Computed values

Formula, Space group, Functional, Density [g/cm³], Energy above competing phases [meV/atom], Cohesive energy [eV/atom]
Co1 O5 Ru1 Sr1, No. 15, r²SCAN, 5.30, 41, 5.12